Crystal, Space group, Case, Method, Remark, Vacuum work function [eV]
SnTiNb2S8, -, "neutral Nb monovacancy (site 1 of 2) in a sheet, 36-atom supercell", TM, doubtful, 5.7
Ru2RhPt, P4mm, "(110) surface, 5.7 Å film", DFT-PBEsol, -, 5.2
(11-20)-oriented WC-type hafnium monosulfide surface, -, 8.4 Å thin film, DFT-PBEsol, -, 3.7
(10-10)-oriented trigonal Sr2PtIn6 surface, "P-3m1, trigonal", 22.8 Å thin film, DFT-HSE06, -, 3.1
(100)-oriented monoclinic Ag2GaAl6 surface, "C2/m, monoclinic", 4.2 Å thin film, DFT-HSE06, -, 4.4
(11-20)-oriented rhombohedral Pt2CuIn4 surface, "R-3m, rhombohedral", 8.6 Å thin film, DFT-r2SCAN, -, 4.4
Ta4PtNi, -, "film, in (101) orientation,, around 8 angstroms thick, outermost nickel swapped out for copper", DFT-HSE06, -, 4.4
CaCuAl, Pnma, "(100) surface, 10.5 Å film", WC, -, 3.5
(100)-oriented monoclinic NiZn13 surface, "C2/m, monoclinic", 10.4 Å thin film, BEEF-vdW, -, 4.6
(11-20)-oriented hexagonal AgNiS2 surface, "P6_3/mmc, hexagonal", 5.0 Å thin film, SG4, -, 5.1
(110)-oriented tetragonal MnCo4 surface, "I4/m, tetragonal", 11.6 Å thin film, DFT-r2SCAN, -, 4.5
(100)-oriented orthorhombic TiV2Mn surface, "Immm, orthorhombic", 8.8 Å thin film, DFT-r2SCAN, doubtful, 3.8
(100)-oriented monoclinic AuSn4Sb2 surface, "C2/m, monoclinic", 17.8 Å thin film, DFT-PBEsol, -, 4.3
(110)-oriented tetragonal Sc5As4Se surface, "I4/m, tetragonal", 12.1 Å thin film, DFT-PBEsol, -, 3.9
(001)-oriented orthorhombic TaVB3 surface, "Cmcm, orthorhombic", 9.1 Å thin film, DFT-HSE06, -, 4.6
(010)-oriented monoclinic Sr6N2OF3 surface, "C2/m, monoclinic", 11.1 Å thin film, AM05, -, 1.0